Computed values

When amorphous Hf0.86La0.14O1.76N0.11 is calculated with r2SCAN with HSE06's shift (remark: a learned potential made the glass), the computed optical gap E_opt from Tauc extrapolation is 4.563 eV and the n at 633 nm is 2.155.
We ran r²SCAN on Sr at the Si position (SrSi) in amorphous Si0.4286N0.5714 (mean over sites, Fermi level at the valence band's top, against fcc Sr and Si) (remark: the same calculation in HSE06 failed its lab check in oxides; a learned potential made the glass) and found that its defect formation energy E_f in the 0 charge state is 3.49 eV, its defect formation energy E_f in the -1 charge state is 4.29 eV and its defect formation energy E_f in the -2 charge state is 5.34 eV.
When amorphous Si0.38Ba0.35B0.27O1.12N0.26 is calculated with r2SCAN+rVV10 (remark: a learned potential made the glass), the specific heat capacity in the harmonic approximation at 500 K is 0.577 J/(g K) and the specific heat capacity in the harmonic approximation at 600 K is 0.609 J/(g K).
When amorphous C85Si15 at 2.106 g/cm³ is calculated with r2SCAN+rVV10 (remark: a learned potential made the glass), the amorphous limit of thermal conductivity (Cahill–Pohl) at room temperature is 1.6 W/(m·K), the high-temperature limit of the Cahill-Pohl minimum thermal conductivity is 2.4 W/(m·K), the longitudinal elastic wave speed is 10.1 km/s and the transverse acoustic velocity is 5.94 km/s.
We ran a learned potential on amorphous As31Sb14Te55 (at.%) and found that its ρ is 5.644 g/cm3, its total atom concentration is 30.771 atoms/nm³ and its average coordination number is 2.775.
When amorphous Al2O3–SiO2–P2O5 (31.5 mol% Al2O3, 60.1 mol% SiO2, 8.4 mol% P2O5) is calculated with r2SCAN+rVV10 (remark: a learned potential made the glass; this method failed its lab check; its conductivities tend to be low), the Allen–Feldman κ at 100 K is 0.449 W/(m·K), the Allen–Feldman κ at 150 K is 0.644 W/(m·K), the Allen–Feldman κ at 200 K is 0.784 W/(m·K), the Allen–Feldman κ at 250 K is 0.885 W/(m·K), the Allen–Feldman κ at 400 K is 1.06 W/(m·K) and the Allen–Feldman κ at 500 K is 1.12 W/(m·K).
We ran r2SCAN+rVV10 on amorphous In10Ge5S85 (at.%) (remark: a learned potential made the glass; this method failed its lab check; its conductivities tend to be low) and found that its Allen–Feldman κ at 600 K is 0.173 W/(m·K).
When amorphous ZrO2-SiO2 (molar ratio 73:27) is calculated with r2SCAN+rVV10 (remark: a learned potential made the glass; this method failed its lab check; its conductivities tend to be low), the Allen–Feldman κ at 100 K is 0.452 W/(m·K), the Allen–Feldman κ at 150 K is 0.635 W/(m·K), the Allen–Feldman κ at 200 K is 0.764 W/(m·K), the Allen–Feldman κ at 250 K is 0.856 W/(m·K), the Allen–Feldman κ at 400 K is 1.00 W/(m·K) and the Allen–Feldman κ at 500 K is 1.05 W/(m·K).
We ran r2SCAN+rVV10 on amorphous Ta2O5–SiO2–HfO2 (38.9 mol% Ta2O5, 47.2 mol% SiO2, 13.9 mol% HfO2) (remark: a learned potential made the glass) and found that its ρ is 5.825 g/cm3, its Young modulus is 80.944 GPa, its average cation coordination is 5.082, its average bond length is 1.873 Å and its formation energy relative to the pure elements is -3.052 eV/atom.
When Ca at an interstitial site (Ca_i) in amorphous Si40N40O20 (mean over sites) is calculated with HSE06 (remark: this method missed its lab check in oxides; a learned potential made the glass; only 1 of 6 sites gave a value), the vertical level position in the gap measured from E_V, charge change +1 to 0 is 4.37 eV and the vertical (Franck–Condon) +1 → 0 transition level below the CBM is 0.77 eV.
We ran r2SCAN+D3 on amorphous Ge21Se63.2Te15.8 (remark: a learned potential made the glass) and found that its energy of formation (E_form) is -0.091 eV/atom.
We ran r2SCAN+rVV10 on amorphous HfO2–Lu2O3–Al2O3 (71 mol% HfO2, 21.9 mol% Lu2O3, 7.1 mol% Al2O3) (remark: a learned potential made the glass) and found that its ⟨Z*⟩ of Al is 2.88 e, its ⟨Z*⟩ of Hf is 4.81 e, its ⟨Z*⟩ of Lu is 3.69 e and its ⟨Z*⟩ of O is -2.37 e.